bilayer van der Waals heterostructure of SnSe$_2$ on GaSe with parallel AbbA CaB stacking, stacking notation starts at the bottom, capitals mark anions, common in-plane lattice imposed on the layers by rev-vdW-DF2 (remark: not checked against measurements; sensitive to the choice of valence shells) → total energy with respect to AbbA BcA stacking 5.21 meV per unit cell, vertical distance between the nearest atomic planes of adjacent layers 3.133 angstrom